| Crystal | System | Theory | Remark | Result |
|---|---|---|---|---|
| interstitial O in non-crystalline In-Zn oxide of metal ratio In:Zn = 2:1 | at a site where it rests at charge 0 as a peroxide ion, with O bonded to Zn at 2.03 Å, In at 2.18 Å, Zn at 2.44 Å, and O bonded to Zn at 2.09 Å, In at 2.28 Å, In at 2.56 Å | HSE06 (relaxed in HSE06) | a learned potential made the glass; not checked against measurements, and a related check on crystals missed; one site in one model | correlation energy U including structural relaxation -0.85 eV |
| clean Pt(111) surface | MoCl5 adsorbed on a full inhibitor layer of aniline (bound by aniline → aniline*; 1.8 per nm²), 1.67 nm² of surface per supercell | transition-state theory on rev-vdW-DF2//r2SCAN+rVV10 | not checked against measurements; with estimated vibrations | molecular desorption activation energy from the local Arrhenius slope at 400 °C 1.92 eV; log10[k_des,mol (s⁻¹)] at 250 °C -0.3; log10[k_des,mol (s⁻¹)] at 400 °C 3.8; log10[k_des,mol (s⁻¹)] at 550 °C 6.4 |
| clean MgO(100) surface | reaction Mg* + Hhfac(g) → Mg(hfac)* + H* (on O) at a top Mg atom (originally bonded to 5 O), periodic surface cell, 1.41 nm² in area | ωB97M-V//r2SCAN+rVV10 | not checked against measurements | energy of reaction for ligand uptake -2.17 eV |
| ZrO2, o-phase, Pbca, antipolar | lattice-matched to the polar phase's (001) plane under -2% biaxial strain, in its own preferred orientation by energy | DFT-LDA | not checked against measurements | min(apc, bpc, cpc) 4.916 Å; intermediate pseudocubic lattice constant 5.109 Å; length of the longest pseudocubic cell edge 5.215 Å |